Computed values

An O atom (bonded to 3 In; 3.24 Å from the defect) at an O vacancy (charge 0; the missing O was bonded to 1 In, 1 Ga and 2 Zn; nearest metals Ga at 1.7 Å, In at 1.8 Å, Zn at 2.5 Å, Zn at 2.6 Å and Ga at 3.4 Å) in amorphous InGaZnO4 cooled from the melt at 270 K/ps was studied in HSE06 on r²SCAN geometries (remark: such values missed their lab check; a learned potential made the glass), where its quadrupole coupling C_Q of ¹⁷O equals 3.45 MHz.